When TaRu<sub>2</sub>Si (space group P4/mmm) is calculated with DFT (PBEsol) (remark: without LO-TO splitting), the top zone-centre optical mode is 363 cm⁻¹.